Calculated properties

Ru/o-Hf0.5Zr0.5O2/Ru stack in short circuit ((111)-oriented Pca2_1 film, (0001)-oriented metal), 6 cation planes thick, ordered alloy, hcp Ru strained to fit the film, abrupt single-domain model, polarization counted from cubic fluorite, polarized from bottom to top, with one added O atom just above cation plane 4 from the bottom (by its place in the cubic fluorite), one per 45 Å², neutral cell by PBEsol on r2SCAN+rVV10 geometries (remark: not checked against measurements; the added atom left the layer that it was put in) => uncorrected formation energy of the extra O referenced to O2 at 0 K -3.06 eV